Compound	Space group	Theory	Remark	Result
Fe5RhNi2	I4/mmm	MACE-MPA-0 (machine-learned potential)	without LO-TO splitting	highest zone-center phonon 247 cm⁻¹
PuIn2	Cmmm	optB86b-vdW	not the ground state	density of states within about 0.4 eV of the Fermi level 2.428 states/eV per atom; largest spin moment on one atom 5.210 μB